## trilayer with MoS$_2$ outer layers and a WS$_2$ middle layer, arranged AbA CaC AcA starting from the lowest layer, site order bottom to top, uppercase = anion, coherently strained layers
rev-vdW-DF2 results
remark: not checked against measurements
valence-band maximum (VBM) vs. vacuum above the slab: -5.502 eV
conduction band minimum relative to the top vacuum level: -4.419 eV

## 5-layer stack of BN in Ab Ca Ab Ca Ac stacking, stacking order: bottom → top, anions: uppercase
optB86b-vdW results
remark: not checked against measurements
valence-band maximum (VBM) vs. vacuum above the slab: -6.009 eV
conduction band minimum relative to the top vacuum level: -1.707 eV

## 2L WSe$_2$ (3R, AbA/BcB), out-of-plane pressure of 0.5 GPa, stacking labeled bottom to top, anions in uppercase
rev-vdW-DF2 results
remark: not checked against measurements
valence-band maximum (VBM) vs. vacuum above the slab: -5.221 eV
conduction band minimum relative to the top vacuum level: -3.914 eV

## 5-layer stack of WS2 in AbA CaC AcA BaB AbA stacking, stacking order: bottom → top, anions: uppercase
optB86b-vdW results
remark: not checked against measurements
valence-band maximum (VBM) vs. vacuum above the slab: -5.286 eV
conduction band minimum relative to the top vacuum level: -4.197 eV

## an SnS-type monolayer of SnSe, at +2% strain along the zigzag axis with the other axis held, relaxed from a polar start
r2SCAN+rVV10 results
remark: not checked against measurements
valence band maximum relative to the vacuum above (at 0.78 of the way from Γ to X): -4.767 eV
conduction band minimum relative to the vacuum above (at 0.80 of the way from Γ to X): -3.270 eV

## bilayer of GaSe-type In2SSe (S-In-In-Se from the bottom) on InSe in AbbA CaaC stacking, site order bottom to top, uppercase = anion, coherently strained layers
rev-vdW-DF2 with spin-orbit coupling results
remark: not checked against measurements
valence band edge E$_v$ relative to the upper vacuum level (at fractional position 0.15 along the line from Γ to K): -5.798 eV
layer 1 contribution to the VBM (layers counted from the bottom): 57 %
layer 2 contribution to the VBM (layers counted from the bottom): 43 %
CBM at Γ vs. vacuum (top surface): -4.820 eV
layer 1 character of the conduction-band minimum (bottom layer = 1): 31 %
layer 2 character of the conduction-band minimum (bottom layer = 1): 69 %

## AbA–CbC bilayer heterostructure with WSe$_2$ beneath H-MoSTe (atomic planes S, Mo, Te from the top down), site order bottom to top, uppercase = anion, coherently strained layers
rev-vdW-DF2 results
remark: not checked against measurements
valence-band maximum (VBM) vs. vacuum above the slab: -6.169 eV
conduction band minimum relative to the top vacuum level: -5.168 eV

## stack of MoSe2, MoSe2 and WSe2 (bottom to top) in AbA BcB CaC stacking, site order bottom to top, uppercase = anion, coherently strained layers
HSE06 on r2SCAN+rVV10 geometries results
remark: not checked against measurements
valence-band maximum (VBM) at Γ vs. vacuum above the slab: -5.443 eV
layer 1 contribution to the VBM (layers counted from the bottom): 9 %
layer 2 contribution to the VBM (layers counted from the bottom): 49 %
layer 3 contribution to the VBM (layers counted from the bottom): 42 %
E$_C$(K) − E$_{vac}$,top: -3.871 eV
layer 1 character of the conduction-band minimum (bottom layer = 1): 100 %

## a parallel bilayer of SnS2 on HfS2 in AbC BcA stacking, sites lettered from the bottom, anions in capitals, strained to a common lattice
rev-vdW-DF2 with spin-orbit coupling results
remark: not checked against measurements
valence-band maximum (VBM) at Γ vs. vacuum above the slab: -6.571 eV
layer 1 contribution to the VBM (layers counted from the bottom): 99 %
layer 2 contribution to the VBM (layers counted from the bottom): 1 %
E$_{CBM}$(M) − E$_{vac}$ (top side): -5.526 eV
layer 1 character of the conduction-band minimum (bottom layer = 1): 46 %
layer 2 character of the conduction-band minimum (bottom layer = 1): 54 %

## NbOI$_2$-structured monolayer NbOBr$_2$, at +4% strain along the halogen-bridged axis with the other axis held, relaxed from a polar start
HSE06 on r2SCAN+rVV10 geometries results
remark: not checked against measurements
valence band maximum relative to the vacuum above (at X): -6.311 eV
E$_C$(Y) − E$_{vac}$,top: -4.628 eV

## an antiparallel bilayer of PtS2 in AbC AcB stacking, under a vertical pressure of 8 GPa, sites lettered from the bottom, anions in capitals
HSE06 on r2SCAN+rVV10 geometries results
remark: not checked against measurements
valence band edge E$_v$ relative to the upper vacuum level (at fractional position 0.20 along the line from Γ to K): -5.931 eV
layer 1 contribution to the VBM (layers counted from the bottom): 55 %
layer 2 contribution to the VBM (layers counted from the bottom): 45 %
conduction band edge position E$_c$ relative to the upper vacuum level, at 0.50 of the way from the zone center to M: -4.416 eV
layer 1 character of the conduction-band minimum (bottom layer = 1): 39 %
layer 2 character of the conduction-band minimum (bottom layer = 1): 61 %

## an antiparallel bilayer of HfS2 on ZrS2 in AbC BaC stacking, sites lettered from the bottom, anions in capitals, strained to a common lattice
HSE06 on r2SCAN+rVV10 geometries results
remark: not checked against measurements
valence-band maximum (VBM) at Γ vs. vacuum above the slab: -7.045 eV
layer 1 contribution to the VBM (layers counted from the bottom): 53 %
layer 2 contribution to the VBM (layers counted from the bottom): 47 %
E$_{CBM}$(M) − E$_{vac}$ (top side): -5.148 eV
layer 1 character of the conduction-band minimum (bottom layer = 1): 97 %
layer 2 character of the conduction-band minimum (bottom layer = 1): 3 %